## Si(001)-(2×1) surface terminated with hydrogen except at the reaction site, band of the umbrella of GeH3 bonded to Ge (one mode per cell) at the reacting site after the step GeH4(g) → GeH3* + H* (at the two atoms of one dimer (bare Si and bare Ge)), cell covering 2.4 square nanometres
rev-vdW-DF2 results
remark: the product may have lower forms
ω_harm: 744 cm-1

## amorphous SiO2 with 4.1 OH/nm², band of the Si-O stretch of OH bonded to Si (mixed with the motion of the slab's own bonds; symmetric Si-O stretch of OH bonded to Si; the lower in wavenumber of 2 such; one mode per cell) at the reacting site after the step O-H* + SiMe3Cl → O-SiMe3* + HCl, cell covering 1.5 square nanometres
rev-vdW-DF2 results
remark: such values missed their lab check in r2SCAN+rVV10; one small patch, and a learned potential made the glass; the product may have lower forms
ω_harm: 922 cm-1